Simulation summary

[DFT-r2SCAN] Sc2Ti6As3P (space group Amm2): heat of formation = -1.05 eV per atom
[PBEsol+D3(BJ)] BeLiAs (space group P63mc), (11-20) surface, slab thickness = 7.7 Å: calculated minimum vertical band gap = 1.308 eV
[DFT-HSE06] Pd7CuP2 (space group I4/mmm), (100) surface, 7.8 Å film (remark: doubtful: it includes the strain energy of another functional's geometry): surface energy γ = 1.17 J m-2
[r2SCAN+rVV10] SnVHf2Se8 (space group P2/m), nanosheet, number of layers: 1 (remark: not the ground state): WF = 5.93 eV
[HISS+SOC] hexagonal La2O3 (space group P-3m1), (10-11) surface, slab thickness = 5.9 Å: E_vac − E_VBM = 4.11 eV
[PET-OMat-S (machine-learned potential)] TiSnS3Se, neutral S vacancy (site 2 of 3) in a sheet, 36-atom cell, from the pure elements: formation enthalpy = 0.20 eV
[DFT-PBEsol] Al6CuPt2 (space group Immm), point defect Al_Cu (q = 0), periodic cell with 36 atoms (remark: doubtful): density of states within about 0.4 eV of the Fermi energy = 0.382 states/eV per atom
[DFT-PBEsol] NiMoAs (space group P-62m), (10-10) surface, slab thickness = 20.6 Å: WF = 4.31 eV
[DFT-PBEsol] Hf6Fe5Co (space group Immm), (001) surface, 19.8 Å film: average nearest-neighbour interatomic distance = 2.636 angstrom, slab thickness d between the centres of the outermost atoms = 17.63 angstrom, smallest interatomic separation = 2.505 angstrom
[HISS] Co2ZnSn4 (space group R-3m), (10-11) surface, 7.2 Å film: density of states within about 0.2 eV of the Fermi energy = 0.366 states/eV per atom
[DFT-r2SCAN] Nb2LaO6 (space group C2/m), (010) surface, slab thickness = 8.1 Å: surface energy γ = 0.88 J m-2
[MGGAC] Al7AgLa2 (space group P-4m2): density of states within about 0.4 eV of the Fermi energy = 0.303 states/eV per atom
[DFT-r2SCAN] Zn3HgSTe3 (space group Amm2): electron band mass = 0.08 m_0
[DFT-HSE06] Rb2MgHF3 (space group Immm), (100) surface, 6.1 Å film: conduction band minimum below the vacuum level = 0.76 eV
[DFT-PBEsol] Pt2AgCu4 (space group R3m): elastic constant C33 = 302.4 GPa, elastic constant C44 = 50.01 GPa, ν_VRH = 0.334, isotropic aggregate V_P = 4.637 km/s, polycrystalline shear wave velocity = 2.314 km/s, elastic Debye temperature θ_D = 326.0 K
[DFT-HSE06] CaSrSSe (space group R3m), point defect Va_S (q = 0), periodic cell with 28 atoms: calculated largest gap near E_F = 2.112 eV, calculated electronic gap between occupied and empty levels = 0.754 eV